AgSbTe2 (space group Cmmm) (on the lattice of AuSbTe2) was studied in AM05 (remark: doubtful), where its mean Fermi velocity equals 8.111 10⁵ m/s.
Pr2ZnSi (space group #123) was studied in rVV10+U, where its mean Fermi velocity equals 3.228 10⁵ m/s, its spin polarisation near the Fermi level equals -4.08 % and its largest spin moment on one atom equals 2.000 μB.
Within r2SCAN, AsS (space group #194) (at 4.5 GPa) (remark: doubtful) is found to have a mean Fermi velocity of 9.853 10⁵ m/s.
Within LAK, rock salt NbN (with the lattice vectors of HfN) is found to have a mean Fermi velocity of 7.969 10⁵ m/s.